Simulation summary

With rev-vdW-DF2, we obtain for the band of the antisymmetric Rh-N stretch of N bonded to two C and two Rh (mixed with the skeletal bend at N bonded to two C and two Rh; one mode per cell) at the reacting site before the step NMe2* + H* → HNMe2 (earlier: HNMe2 dissociates at a bond to H) on uncovered (111) face of rhodium (cell covering 1.0 square nanometres) an average length of the bonds undergoing the stretching vibration of 2.091 Å.